Q: What does vdW-DF-C09 give for HP1-S<sub>2</sub>Si [#14] (-3.6% uniaxial strain along [001])?
A: The electron effective mass m* is 0.55 m_0.

Q: What does DFT (PBEsol) give for Mn3Cu3Se8 [R-3m] (spins parallel)?
A: The a-axis length is 7.066 Å, the length of lattice vector c is 18.02 Å, the crystallographic density D<sub>x</sub> is 6.310 g/cc and the average nearest-neighbor distance is 2.374 Å.

Q: What does r2SCAN meta-GGA give for Cu<sub>4</sub>GeHg<sub>2</sub>S<sub>8</sub>Si [#38]?
A: The crystallographic density D<sub>x</sub> is 5.374 g/cc, the average nearest-neighbor distance is 2.265 Å, the a-axis length is 7.764 Å, the lattice parameter b is 7.766 Å, the length of lattice vector c is 10.38 Å and the average of the 4 shortest interatomic distances from the Hg site is 2.572 Å.

Task: estimate the HSE06 hybrid DFT result for ordered Ge<sub>0.75</sub>Si<sub>0.25</sub>C [#187] (+2% uniaxial strain along [11-20]).
Answer: calculated band gap 2.21 eV

Task: estimate the DFT-LDA result for BiKLiTl [#160].
Answer: formation energy from the elements -0.36 eV per atom

Q: What does r2SCAN meta-GGA give for Ta6GaSi [P-6m2]?
A: The N(E) within ~0.2 eV of E<sub>F</sub> is 1.088 states/eV per atom.

Task: estimate the DFT (PBEsol) result for B<sub>2</sub>S<sub>4</sub>Sr [#66].
Answer: electron effective mass m* 0.61 m_0

Q: What does r2SCAN meta-GGA give for Co<sub>4</sub>Ge<sub>6</sub>Mn [#121]?
A: The bulk modulus is 146 GPa.

Q: What does r2SCAN meta-GGA give for CaPdSr<sub>3</sub> [#107] (on the lattice of BaSr3Pd)?
A: The bulk modulus is 12 GPa.

As measured, unstrained Mn3Rh (Pm-3m) has an ordered moment of 3.5 μB (for Mn, triangular structure, neutron diffraction).
Task: estimate the r2SCAN meta-GGA result for Mn3Rh [P-4m2] (+3.6% shear strain between [001] and [110]).
Answer: N(E) within ~0.4 eV of E<sub>F</sub> 0.641 states/eV per atom and largest local magnetic moment (spin contribution) 3.331 μB

Task: estimate the PBEsol+U result for AuCu<sub>4</sub>Tb [#216] (on the lattice of UAuCu4).
Answer: N(E) within ~0.2 eV of E<sub>F</sub> 0.514 states/eV per atom and spin polarization P close to the Fermi level -11.85 %

Q: What does r2SCAN meta-GGA give for In5GaSb5As [P3m1] (+0.75% biaxial strain in the (0001) plane)?
A: The a-axis length is 4.572 Å, the length of lattice vector c is 22.16 Å, the crystallographic density D<sub>x</sub> is 5.495 g/cc, the average nearest-neighbor distance is 2.753 Å, the minimum first-shell distance around As is 2.649 Å and the maximum first-shell As–neighbour separation r<sub>max</sub> is 2.747 Å.

Task: estimate the r2SCAN meta-GGA result for Ag<sub>3</sub>Ga<sub>2</sub>Te<sub>6</sub>Tl [#82].
Answer: second-order elastic constant C<sub>13</sub> 36.55 GPa, second-order elastic constant C<sub>33</sub> 54.30 GPa, second-order elastic constant C<sub>44</sub> 21.17 GPa, Poisson's ratio (Hill) 0.338, aggregate compressional wave velocity V<sub>P</sub> 3.213 km/s and transverse elastic wave velocity in the polycrystal 1.589 km/s

Task: estimate the r2SCAN+D3(BJ) result for a sheet of BiInSnTe<sub>4</sub> (+3% uniaxial strain along a shortest lattice vector).
Answer: strain energy -1.472 meV per atom and uniaxial stress (tension positive) 0.865 N/m

Task: estimate the r2SCAN meta-GGA result for CrMn<sub>3</sub>Nb<sub>2</sub>Ni<sub>6</sub> [#12] (remark: doubtful).
Answer: formation energy from the elements -0.06 eV per atom

Task: estimate the PBEsol+DMFT result for Mo<sub>2</sub>NbNi [#166].
Answer: largest long-lived d-shell local moment in the paramagnetic state 0.116 μB, largest instantaneous d-shell magnetic moment 1.778 μB and quasiparticle mass renormalisation 1.208